Within an independent-particle absorption spectrum with spin-orbit coupling (r2SCAN, with HSE06's shift), Cd7Zn8SnTe12Se4 (space group P1) (gap: HSE06, wavelength: 589, thickness: 500) is found to have a calculated absorption onset relative to the band gap with spin–orbit coupling of 0.69 eV, a real part of the complex refractive index at 589 nm including spin-orbit effects of 3.23 and a SOC-included refractive-index anisotropy Δn at 589 nm of 0.245.